Calculated properties

crystal & case & theory & remark & IP [eV] \\
\hline
Mo2SSe3 & two-dimensional crystal & DFT-LDA & doubtful & 5.55 \\
boron monoarsenide & two-dimensional crystal & RPBE & - & 4.82 \\